First-principles data

Q: What does transition-state theory on optB88-vdW//r2SCAN+rVV10 give for benzoic acid adsorbed on clean (100) surface of TiN (supercell area 1.16 nm², p_gas = 10 Pa) (remark: not checked against measurements)?
A: The log10(equilibrium coverage) of the molecularly adsorbed species at 250 °C, as a fraction of sites and with reactions neglected is 0.0.

Q: What does transition-state theory on optB88-vdW//r2SCAN+rVV10 give for CF3C2H4SH adsorbed on clean (110) facet of W (supercell area 1.13 nm², p_gas = 10 Pa) (remark: not checked against measurements)?
A: The log10(equilibrium coverage) of the molecularly adsorbed species at 250 °C, as a fraction of sites and with reactions neglected is -0.1.

Task: estimate the transition-state theory on rev-vdW-DF2//r2SCAN+rVV10 result for tetrakis(ethylmethylamido)hafnium adsorbed on methylated amorphous SiO₂ as a model for SiOCH, with 2.8 Si–CH₃ nm⁻² and 1.4 OH nm⁻² (supercell area 1.45 nm², p_gas = 10 Pa) (remark: not checked against measurements; one patch of a glass that a learned potential made; the slab may have a lower form).
Answer: log10(equilibrium coverage) of the molecularly adsorbed species at 250 °C, as a fraction of sites and with reactions neglected -7.6

Task: estimate the transition-state theory on optB88-vdW//r2SCAN+rVV10 result for bis(ethylcyclopentadienyl)ruthenium adsorbed on a full inhibitor layer of hexanethiol (bound by HexSH → C6H13S* + ½ H2; 5.7 per nm²) on clean (0001) facet of Ru (supercell area 1.57 nm², p_gas = 10 Pa) (remark: not checked against measurements; with estimated vibrations).
Answer: log10(equilibrium coverage) of the molecularly adsorbed species at 250 °C, as a fraction of sites and with reactions neglected -9.7

Task: estimate the transition-state theory on rev-vdW-DF2//r2SCAN+rVV10 result for MoOF4 adsorbed on a full inhibitor layer of (dimethylamino)trimethylsilane (bound by SiMe3(NMe2) + H* → SiC3H9* + C2H7N; 2.7 per nm²), less one molecule per cell, on amorphous Al2O3 with 7.2 OH per nm² (1.11 nm² cell, gas at 10 Pa) (remark: not checked against measurements; one patch of a glass that a learned potential made; the slab has a lower form; with estimated vibrations).
Answer: log10(equilibrium coverage) of the molecularly adsorbed species at 400 °C, as a fraction of sites and with reactions neglected -4.5

Q: What does transition-state theory on r2SCAN+rVV10 give for RuO4 adsorbed on a full inhibitor layer of 1,3-dimethylimidazol-2-ylidene (bound by IMe → C5H7N2* + ½ H2; 3.4 per nm²), less one molecule per cell, on clean (111) facet of Cu (supercell area 1.48 nm², p_gas = 10 Pa) (remark: not checked against measurements; the inhibitors move aside, over an unknown barrier; with estimated vibrations)?
A: The log10(equilibrium coverage) of the molecularly adsorbed species at 250 °C, as a fraction of sites and with reactions neglected is 0.0.

Task: estimate the transition-state theory on rev-vdW-DF2//r2SCAN+rVV10 result for H2O adsorbed on a full inhibitor layer of (dimethylamino)trimethylsilane (bound by SiMe3(NMe2) + H* → SiC3H9* + C2H7N; 2.5 per nm²) on amorphous HfO2 with 6.7 OH per nm² (1.19 nm² cell, gas at 10 Pa) (remark: r2SCAN+rVV10 missed its lab check on layers' densities and losses; one patch of a glass that a learned potential made).
Answer: log10(equilibrium coverage) of the molecularly adsorbed species at 250 °C, as a fraction of sites and with reactions neglected -4.6

Q: What does transition-state theory on HSE06-D3(BJ)//r2SCAN+rVV10 give for bis(ethylcyclopentadienyl)ruthenium adsorbed on a full inhibitor layer of butylamine (bound by BuNH2 → C4H11N*; 1.7 per nm²) on amorphous Si3N4 with 4.3 NH2 and 4.3 NH per nm² (1.16 nm² cell, gas at 10 Pa) (remark: not checked against measurements; one patch of a glass that a learned potential made; the reference layer relaxed to a lower form; the slab has a lower form; with estimated vibrations)?
A: The log10(equilibrium coverage) of the molecularly adsorbed species at 250 °C, as a fraction of sites and with reactions neglected is -4.5.

Q: What does transition-state theory on r2SCAN+rVV10 give for MoO2Cl2 adsorbed on a full inhibitor layer of butanethiol (bound by BuSH + OH* → C4H9S* + H2O; 2.7 per nm²) on amorphous TiO2 with 4.1 OH per nm² (1.46 nm² cell, gas at 10 Pa) (remark: not checked against measurements; one patch of a glass that a learned potential made; with estimated vibrations)?
A: The log10(equilibrium coverage) of the molecularly adsorbed species at 400 °C, as a fraction of sites and with reactions neglected is -4.0.

Task: estimate the transition-state theory on rev-vdW-DF2//r2SCAN+rVV10 result for tetrakis(ethylmethylamido)hafnium adsorbed on clean (110) facet of Mo (supercell area 1.12 nm², p_gas = 10 Pa) (remark: this method missed its lab check on desorption; crowded by its periodic images).
Answer: log10(equilibrium coverage) of the molecularly adsorbed species at 250 °C, as a fraction of sites and with reactions neglected 0.0

Q: What does transition-state theory on ωB97M-V//r2SCAN+rVV10 give for HfCl4 adsorbed on amorphous MoO3 with 4.1 OH per nm² (a model of molybdenum's native oxide) (1.46 nm² cell, gas at 10 Pa) (remark: not checked against measurements; one patch of a glass that a learned potential made)?
A: The log10(equilibrium coverage) of the molecularly adsorbed species at 250 °C, as a fraction of sites and with reactions neglected is -3.8.

Task: estimate the transition-state theory on optB88-vdW//r2SCAN+rVV10 result for methoxo(methyl)bis(methylcyclopentadienyl)hafnium adsorbed on bare cubic TaN(100), distorted (supercell area 1.54 nm², p_gas = 10 Pa) (remark: not checked against measurements; a structure isn't fully relaxed; its electronic state is in doubt; the ideal slab's distortion is peculiar to this cell).
Answer: log10(equilibrium coverage) of the molecularly adsorbed species at 250 °C, as a fraction of sites and with reactions neglected 0.0

Task: estimate the transition-state theory on rev-vdW-DF2//r2SCAN+rVV10 result for MoOCl4 adsorbed on hydroxylated monoclinic ZrO2(-111), with 4.5 bridging OH per nm² (1.33 nm² cell, gas at 10 Pa) (remark: not checked against measurements; includes a rearrangement of the surface).
Answer: log10(equilibrium coverage) of the molecularly adsorbed species at 250 °C, as a fraction of sites and with reactions neglected 0.0